Within MS2, L12 Fe3Ge is found to have a net spin moment of 1.6 μB per atom. Measurements on it find a saturation moment per atom of 1.65 μB (cubic).
Eu2STe in P4/mmm, no. 123 was studied in r²SCAN, where its net spin moment equals 3.5 μB per atom.
Within PBEsol, TiNbO4 (titanium niobium oxide) in I-4m2, no. 119 is found to have a net spin moment of 0.1 μB per atom.
Within PBE, Ni21B6Sb2 in Fm-3m is found to have a net spin moment of 0.0 μB per atom.
La2NiSiO6 in P4/mmm was studied in PBEsol (remark: not the ground state), where its net spin moment equals 0.0 μB per atom.
Within vdW-DF-cx, Mn3CoSi4 (manganese cobalt silicide) in R3, no. 146 (-3% uniaxial strain along [0001]) is found to have a net spin moment of 0.2 μB per atom.
TiVO4 in Pmn21 was studied in PBE, where its net spin moment equals 0.2 μB per atom.
Bi2RuFeO6 in R3 was studied in r²SCAN, where its net spin moment equals 0.5 μB per atom.
Ni4TiSiO8 in F-43m, no. 216 (+0.8% uniaxial strain along [001]) was studied in PBEsol, where its net spin moment equals 0.6 μB per atom.
Within r²SCAN, BiMn3O6 in P63mc is found to have a net spin moment of 1.2 μB per atom.
Within LDA, WTiS2Te2 in P-6m2, no. 187 is found to have a net spin moment of 0.0 μB per atom.
Mn2STe in P3m1, no. 156 was studied in PBE, where its net spin moment equals 0.0 μB per atom.
HgFeAl4Se8 (mercury iron aluminum selenide) in F-43m, no. 216 was studied in HSE06, where its net spin moment equals 0.3 μB per atom.
Within PBE, Ir9Ni3C5 in P-62m is found to have a net spin moment of 0.2 μB per atom.
RuCo3Si4 (ruthenium cobalt silicide) in R3, no. 146 (+2% biaxial strain in the (0001) plane, other dimensions held) was studied in PBEsol, where its net spin moment equals 0.1 μB per atom.
Within LAK, MnFeAs (manganese iron arsenide) in P4/nmm, no. 129 (+3% uniaxial strain along [110], other dimensions held) is found to have a net spin moment of 0.0 μB per atom.
NaCrN2 (sodium chromium nitride) in I-42d, no. 122 (+1.6% biaxial strain in the (001) plane) was studied in PBEsol, where its net spin moment equals 0.2 μB per atom.
intermetallic MnBi in P63/mmc, no. 194 was studied in rVV10, where its net spin moment equals 1.7 μB per atom. In the lab, it shows a saturation moment per atom of 1.9 μB (NiAs type).
Within PBEsol, intermetallic Fe6CoPt in P4/mmm, no. 123 (+1% biaxial strain in the (001) plane) is found to have a net spin moment of 2.3 μB per atom.
Within PBEsol, intermetallic MnFe2 in C2/m, no. 12 (-1.2% uniaxial strain along [001]) is found to have a net spin moment of 0.0 μB per atom.
Within LDA, intermetallic PdNi in R-3m, no. 166 (started as R-3m) is found to have a net spin moment of 0.5 μB per atom.
Within PBE, ilmenite CoTiO3 (+3% biaxial strain in the (10-10) plane, other dimensions held) is found to have a net spin moment of 0.6 μB per atom.
Within PBEsol, As2FeGaO6 in R3, no. 146 is found to have a net spin moment of 0.5 μB per atom.
Within LDA, intermetallic MnCoNi2 in Pmmm, no. 47 is found to have a net spin moment of 1.4 μB per atom.